Relaxed structures from a DFT study of these cases:
- an O vacancy with added OH near the interface of SiO2 on Si(001) (model 2)
- an O vacancy near the interface of SiO2 on Si(001) (model 2)

They can include metastable forms and reference structures, such as a clean host or a free molecule. Learned potentials proposed many of the starting structures, and made any amorphous part.

A periodic cell (H7O84Si167, charge +1), relaxed in r2SCAN:
258
Lattice="12.1738 0 0 0 12.1738 0 0.0833 -0.0539 29.9199" pbc="T T T"
H 12.107 8.204 0.06
Si 9.053 6.982 0.221
Si 7.01 10.77 0.549
Si 4.076 5.267 0.664
O 7.833 7.963 0.672
Si 0.917 0.429 0.811
O 8.583 5.605 0.931
H 3.51 1.253 1.118
Si 10.034 3.03 1.082
O 3.819 6.816 1.055
Si 11.148 7.784 1.097
O 2.026 11.447 1.145
Si 4.895 1.783 1.219
Si 12.168 4.121 1.228
Si 10.89 11.668 1.256
Si 7.293 8.869 1.947
O 2.96 9.125 1.887
Si 6.128 0.08 2.216
Si 8.709 4.615 2.229
Si 1.109 2.358 2.293
Si 4.713 3.783 2.367
Si 3.511 7.672 2.41
Si 9.897 1.175 2.477
Si 12.029 6.095 2.467
Si 10.972 9.684 2.468
Si 2.492 10.59 2.456
Si 6.712 4.302 3.531
Si 5.559 8.025 3.501
Si 7.908 0.693 3.636
Si 9.009 9.22 3.623
Si 4.331 11.525 3.613
Si 2.931 3.033 3.674
Si 1.768 6.706 3.706
Si 10.245 5.488 3.82
Si 0.612 10.256 3.829
Si 11.621 1.841 3.87
Si 6.102 6.156 4.893
Si 3.651 1.194 4.971
Si 7.283 2.51 4.988
Si 2.366 4.867 5.046
Si 9.611 7.381 5.043
Si 4.912 9.741 5.01
Si 8.467 11.027 5.018
Si 0.022 12.14 5.128
Si 10.947 3.687 5.154
Si 1.193 8.463 5.166
Si 5.459 1.863 6.345
Si 4.262 5.512 6.303
Si 1.868 0.6 6.413
Si 9.085 3.072 6.423
Si 7.826 6.739 6.401
Si 11.472 7.925 6.43
Si 3.074 9.131 6.396
Si 6.675 10.392 6.398
Si 10.308 11.579 6.403
Si 0.59 4.307 6.481
Si 6.063 0.043 7.732
Si 4.852 3.694 7.71
Si 3.647 7.308 7.734
Si 9.71 1.235 7.759
Si 1.225 2.437 7.765
Si 8.471 4.912 7.762
Si 12.115 6.128 7.812
Si 7.25 8.568 7.764
Si 10.91 9.768 7.779
Si 2.456 10.957 7.768
Si 7.887 0.624 9.101
Si 11.56 1.821 9.112
Si 3.039 3.079 9.112
Si 6.654 4.29 9.118
Si 10.291 5.507 9.149
Si 1.804 6.759 9.116
Si 5.426 7.96 9.117
Si 9.078 9.165 9.12
Si 0.596 10.374 9.109
Si 4.259 11.612 9.119
Si 2.416 4.921 10.45
Si 12.174 0.004 10.502
Si 3.634 1.246 10.491
Si 7.247 2.427 10.455
Si 10.919 3.646 10.453
Si 6.055 6.146 10.458
Si 9.698 7.365 10.484
Si 1.199 8.58 10.506
Si 4.834 9.794 10.485
Si 8.499 10.994 10.484
Si 9.086 2.994 11.782
Si 0.576 4.302 11.78
Si 4.24 5.537 11.817
Si 7.863 6.787 11.82
Si 6.659 10.422 11.824
Si 1.829 0.612 11.88
Si 5.442 1.845 11.87
Si 11.515 7.994 11.853
Si 3.013 9.232 11.874
Si 10.346 11.547 11.857
Si 8.433 4.863 13.023
Si 1.221 2.5 13.135
Si 12.096 6.122 13.123
Si 9.696 1.181 13.187
Si 4.856 3.717 13.183
Si 3.657 7.383 13.156
Si 7.322 8.659 13.194
Si 5.992 0 13.253
Si 10.96 9.778 13.329
Si 2.404 10.993 13.36
Si 11.572 1.864 14.443
Si 10.191 5.468 14.382
Si 1.759 6.803 14.404
Si 7.856 0.537 14.55
Si 3.032 3.11 14.519
Si 6.716 4.311 14.507
Si 5.501 8.038 14.504
Si 9.103 9.21 14.685
Si 0.581 10.398 14.788
Si 4.233 11.57 14.765
Si 10.868 3.67 15.74
Si 2.497 5.045 15.743
Si 7.388 2.451 15.788
Si 6.354 6.268 15.767
Si 9.377 7.147 15.807
Si 12.119 0.215 16.007
Si 3.648 1.372 15.981
Si 1.126 8.406 16.033
Si 4.844 9.647 16.129
Si 8.454 11.021 16.127
O 7.86 6.701 16.418
Si 0.361 4.927 16.768
Si 4.23 6.151 16.969
Si 11.51 7.091 17.012
Si 10.078 0.261 17.221
Si 5.582 2.06 17.175
Si 9.296 2.575 17.168
Si 3.208 8.299 17.318
Si 1.763 1.002 17.355
Si 6.722 10.078 17.567
O 5.452 3.482 17.962
O 5.962 0.983 18.324
H 2.142 12.085 18.286
O 0.479 4.156 18.396
O 8.995 3.284 18.641
Si 4.404 4.537 18.588
O 11.339 7.285 18.642
O 10.739 9.848 18.665
Si 1.648 2.907 18.825
O 3.019 3.709 18.809
H 11.844 4.115 18.946
O 3.043 8.526 18.941
Si 5.978 11.725 19.064
Si 10.673 11.387 19.203
Si 7.346 8.518 19.34
O 8.919 8.064 19.352
Si 10.492 8.431 19.412
O 6.388 7.191 19.474
O 4.486 11.447 19.652
O 12.136 11.803 19.797
O 4.955 5.012 20.024
Si 9.179 3.099 20.242
O 6.987 11.855 20.322
O 1.192 2.751 20.353
O 10.809 3.077 20.441
O 9.593 11.448 20.418
Si 5.527 6.402 20.622
Si 3.036 8.319 20.555
H 7.112 9.291 20.582
O 8.602 1.699 20.754
O 2.311 0.046 20.938
O 11.126 8.558 20.881
Si 8.355 0.127 21.039
O 4.243 7.323 21.02
O 1.575 7.801 21.022
Si 3.655 11.298 21.034
O 8.482 4.298 21.075
O 3.262 9.751 21.247
Si 0.72 12.052 21.216
Si 12.097 2.679 21.361
Si 0.112 7.8 21.727
O 6.507 5.934 21.83
O 11.798 6.252 21.792
O 12.16 1.165 21.908
O 0.576 10.812 22.203
Si 7.453 4.69 22.294
O 4.592 11.73 22.264
H 8.258 12.061 22.475
O 12.175 3.726 22.555
O 6.607 3.357 22.681
Si 12.009 5.257 23.043
O 0.1 8.522 23.188
Si 12.199 10.109 23.541
O 8.267 5.142 23.619
O 1.184 5.757 23.745
Si 4.609 0.019 23.809
O 4.979 1.585 23.794
O 10.699 10.671 23.781
Si 6.163 2.632 24.072
O 10.808 5.401 24.089
O 3.137 11.914 24.421
Si 9.452 4.778 24.67
O 5.712 11.414 24.675
O 7.41 1.849 24.759
O 9.648 3.168 24.754
O 0.975 10.454 24.81
O 8.208 10.655 24.796
O 5.598 6.383 24.925
O 3.273 5.151 25.006
O 6.33 8.893 24.971
Si 9.742 11.073 25.029
O 5.59 3.771 25.053
O 9.725 0.522 25.208
Si 1.698 5.38 25.219
Si 8.895 1.9 25.425
Si 6.735 10.4 25.384
Si 4.79 5.094 25.479
Si 2.374 10.957 25.474
O 0.992 3.969 25.631
Si 6.04 7.606 25.886
O 3.304 9.695 25.873
O 9.195 5.432 26.122
O 1.341 6.611 26.212
O 10.317 10.162 26.227
O 2.901 2.427 26.624
O 7.364 7.224 26.729
O 0.434 1.547 26.816
Si 1.365 2.897 26.798
O 4.849 7.91 26.935
O 2.111 11.729 26.863
O 8.769 2.209 27.003
O 6.685 10.54 27.012
O 4.774 5.169 27.092
H 3.615 2.673 27.222
Si 8.271 6.023 27.311
Si 3.724 9.002 27.288
O 12.019 8.493 27.49
Si 1.101 7.431 27.596
Si 11.123 9.86 27.584
Si 0.885 0.221 27.67
O 7.32 4.807 27.821
O 2.423 8.309 27.947
O 11.989 11.202 27.87
O 5.417 2.931 28.086
O 1.095 3.687 28.166
Si 5.773 4.519 28.168
O 5.485 0.304 28.265
O 4.407 10.067 28.312
Si 5.82 10.879 28.371
O 9.273 0.149 28.488
Si 8.866 1.718 28.526
O 9.148 6.626 28.534
O 0.904 6.283 28.738
O 9.991 9.78 28.768
Si 5.85 1.683 29.042
O 1.267 0.745 29.158
O 7.446 1.822 29.283
Si 1.285 4.792 29.308
O 9.861 2.655 29.391
O 5.462 5.153 29.611
Si 9.379 11.096 29.582
O 2.861 4.721 29.743

A periodic cell (H7O84Si167, charge -1), relaxed in r2SCAN:
258
Lattice="12.1738 0 0 0 12.1738 0 0.0833 -0.0539 29.9199" pbc="T T T"
H 12.111 8.186 0.043
Si 9.062 6.954 0.194
Si 7.026 10.752 0.529
O 7.844 7.939 0.643
Si 4.097 5.247 0.657
Si 0.932 0.414 0.799
O 8.595 5.579 0.91
O 3.841 6.797 1.043
H 3.519 1.236 1.096
Si 10.051 3.014 1.074
Si 11.155 7.761 1.08
O 2.038 11.425 1.125
Si 4.905 1.762 1.206
Si 0.015 4.101 1.211
Si 10.905 11.65 1.242
Si 7.308 8.844 1.926
O 2.973 9.103 1.869
Si 6.138 0.057 2.201
Si 8.724 4.596 2.218
Si 1.126 2.338 2.286
Si 4.729 3.76 2.36
Si 3.526 7.652 2.402
Si 2.503 10.568 2.442
Si 9.911 1.155 2.464
Si 12.044 6.073 2.454
Si 10.983 9.662 2.451
Si 6.73 4.28 3.524
Si 5.575 8.004 3.49
Si 7.919 0.67 3.622
Si 9.021 9.195 3.607
Si 4.341 11.501 3.603
Si 2.947 3.01 3.671
Si 1.784 6.682 3.697
Si 10.261 5.465 3.809
Si 0.625 10.229 3.815
Si 11.636 1.817 3.861
Si 6.117 6.134 4.887
Si 3.667 1.169 4.967
Si 7.298 2.485 4.981
Si 2.378 4.843 5.044
Si 9.625 7.357 5.032
Si 4.925 9.718 5.003
Si 8.477 11.002 5.003
Si 10.959 3.66 5.146
Si 0.036 12.112 5.119
Si 1.206 8.438 5.159
Si 5.476 1.838 6.342
Si 4.277 5.488 6.3
Si 1.882 0.569 6.41
Si 9.101 3.042 6.419
Si 7.843 6.715 6.396
Si 11.484 7.897 6.423
Si 3.087 9.103 6.393
Si 6.691 10.367 6.391
Si 10.318 11.551 6.392
Si 0.601 4.275 6.479
Si 6.085 0.018 7.728
Si 4.867 3.668 7.709
Si 3.664 7.283 7.736
Si 9.725 1.202 7.759
Si 1.232 2.401 7.766
Si 8.489 4.883 7.756
Si 12.125 6.098 7.807
Si 7.269 8.545 7.761
Si 10.914 9.74 7.77
Si 2.47 10.927 7.77
Si 7.908 0.585 9.107
Si 11.568 1.784 9.124
Si 3.048 3.047 9.107
Si 6.675 4.259 9.115
Si 1.813 6.73 9.109
Si 5.451 7.931 9.12
Si 9.093 9.134 9.129
Si 0.594 10.35 9.1
Si 4.285 11.58 9.113
Si 10.303 5.476 9.151
Si 2.416 4.887 10.444
Si 3.65 1.211 10.482
Si 7.273 2.394 10.451
Si 10.93 3.615 10.462
Si 6.091 6.115 10.46
Si 9.71 7.33 10.494
Si 1.187 8.554 10.486
Si 4.873 9.771 10.489
Si 8.52 10.959 10.507
Si 12.171 12.135 10.522
Si 9.098 2.966 11.799
Si 0.579 4.286 11.794
Si 4.257 5.5 11.783
Si 3.008 9.226 11.818
Si 1.842 0.584 11.87
Si 5.467 1.799 11.853
Si 7.89 6.741 11.852
Si 11.523 7.962 11.863
Si 6.702 10.357 11.866
Si 10.353 11.497 11.913
Si 1.236 2.469 13.126
Si 4.883 3.676 13.147
Si 8.479 4.824 13.073
Si 3.629 7.368 13.063
Si 9.714 1.166 13.217
Si 12.074 6.097 13.152
Si 7.38 8.596 13.263
Si 2.414 10.958 13.34
Si 6.027 12.139 13.258
Si 10.94 9.699 13.386
Si 1.787 6.779 14.353
Si 5.439 7.998 14.409
Si 11.6 1.856 14.465
Si 3.067 3.081 14.479
Si 6.714 4.272 14.501
Si 10.213 5.431 14.473
Si 7.87 0.521 14.589
Si 4.251 11.525 14.743
Si 9.167 9.004 14.839
Si 0.603 10.348 14.777
Si 2.473 5.011 15.669
Si 6.216 6.241 15.703
Si 7.396 2.452 15.84
Si 10.985 3.665 15.814
Si 3.651 1.327 15.937
Si 12.165 0.177 15.983
Si 1.224 8.369 16.001
Si 4.881 9.584 16.079
Si 8.521 10.96 16.108
Si 9.365 6.84 16.155
O 7.623 6.862 16.301
Si 0.507 4.831 16.967
Si 4.17 6.064 16.962
Si 11.673 7.069 17.039
Si 10.106 0.277 17.179
Si 5.553 2.004 17.182
Si 9.363 2.586 17.167
Si 1.741 1.117 17.298
Si 3.252 8.266 17.264
O 9.456 5.795 17.512
Si 6.773 9.982 17.488
O 5.272 3.354 18.047
H 8.633 5.617 17.979
H 2.121 0.112 18.323
O 5.999 0.888 18.277
Si 1.385 3.25 18.441
Si 4.26 4.469 18.639
O 11.501 7.532 18.627
O 9.085 3.199 18.689
O 10.535 9.994 18.738
O 3.04 8.564 18.881
O 2.847 3.749 18.998
Si 6.008 11.604 18.963
Si 10.654 11.537 19.23
Si 7.368 8.447 19.301
O 6.428 7.098 19.438
O 8.952 8.024 19.37
Si 10.498 8.521 19.394
O 4.524 11.34 19.579
O 0.475 3.019 19.769
O 12.16 11.807 19.806
O 4.924 4.982 20.028
O 7.02 11.618 20.231
Si 8.934 3.051 20.288
Si 3.022 8.34 20.482
H 7.081 9.194 20.546
O 9.648 11.825 20.482
O 8.026 1.774 20.649
Si 5.492 6.386 20.577
O 2.404 0.059 20.835
O 4.223 7.337 20.935
O 11.126 8.708 20.875
Si 8.211 0.206 20.991
O 10.362 2.795 20.985
O 8.254 4.362 20.967
O 1.561 7.838 20.97
Si 3.703 11.27 20.961
Si 0.819 -0.019 21.153
Si 11.953 2.78 21.189
O 3.257 9.748 21.229
Si 0.107 7.917 21.682
O 0.284 1.366 21.779
O 11.726 6.404 21.798
O 6.394 5.988 21.876
O 4.63 11.71 22.208
O 0.137 3.887 22.294
Si 7.358 4.742 22.272
O 0.649 11.008 22.256
H 8.112 -0.023 22.435
O 6.54 3.412 22.729
Si 12.019 5.32 22.942
O 0.166 8.647 23.141
Si 12.238 10.22 23.516
O 8.262 5.168 23.557
Si 4.625 -0.004 23.749
O 1.16 5.816 23.721
O 4.965 1.567 23.767
O 10.718 10.735 23.761
O 10.822 5.325 24.014
Si 6.116 2.636 24.082
O 3.161 11.89 24.383
Si 9.442 4.776 24.598
O 5.728 11.399 24.63
O 9.598 3.164 24.726
O 7.361 1.855 24.783
O 0.965 10.511 24.842
O 8.222 10.623 24.767
O 5.614 6.346 24.943
O 6.327 8.875 24.943
O 3.249 5.197 24.998
Si 9.743 11.084 25.002
O 5.513 3.732 25.097
O 9.681 0.526 25.214
Si 1.667 5.405 25.18
Si 6.742 10.384 25.343
Si 8.856 1.908 25.417
Si 4.755 5.087 25.489
Si 2.39 10.977 25.461
O 0.98 3.981 25.593
Si 6.047 7.596 25.87
O 3.301 9.7 25.866
O 9.192 5.446 26.057
O 1.312 6.615 26.202
O 10.328 10.172 26.201
O 2.913 2.463 26.562
O 7.376 7.24 26.718
O 0.453 1.559 26.801
Si 1.375 2.916 26.757
O 4.853 7.907 26.915
O 2.158 11.764 26.853
O 8.765 2.223 26.999
O 6.687 10.529 26.975
O 4.734 5.165 27.107
H 3.622 2.664 27.183
Si 8.278 6.017 27.263
Si 3.731 9.001 27.271
O 12.028 8.5 27.483
Si 1.104 7.432 27.587
Si 11.138 9.873 27.554
Si 0.912 0.233 27.65
O 7.306 4.809 27.76
O 12.018 11.208 27.834
O 2.432 8.304 27.933
O 5.426 2.92 28.073
O 1.122 3.7 28.132
Si 5.769 4.512 28.147
O 5.512 0.296 28.245
O 4.421 10.062 28.295
Si 5.84 10.869 28.345
O 9.282 0.153 28.477
Si 8.874 1.721 28.516
O 9.156 6.589 28.505
O 0.923 6.284 28.733
O 10.008 9.79 28.739
Si 5.861 1.675 29.031
O 1.281 0.744 29.147
O 7.456 1.824 29.28
Si 1.304 4.787 29.293
O 9.874 2.652 29.379
O 5.485 5.133 29.603
Si 9.393 11.094 29.566
O 2.88 4.71 29.732
